First-principles data

r2SCAN+rVV10 predicts that ZnNiF6 (zinc nickel fluoride) [R-3] has a volume of 11 Å³ per atom.
r2SCAN+rVV10 predicts that BiGaO3 [R-3] has a volume of 15 Å³ per atom.